DFT results

crystal & system & theory & remark & E$_B$(Al 2p3/2) (adsorbate-free surface E$_{vac}$ = 0, calibrated to one experimental line) [eV] \\
\hline
bare α-Al2O3(0001) & surface Al atom (bonded to 5 O; 0.7 Å below the adsorbate-free surface's top heavy atom) beside intact adsorbed SnCl4, coverage 0.73 per nm² & PBEsol ΔSCF on r²SCAN+rVV10 geometries & its lab check passed, but had no case like this; partly dissociated, with a bond stretched by over 18%; its calibration, in a metal, may not carry over; at best metastable, as a reacted form is lower & 78.31 \\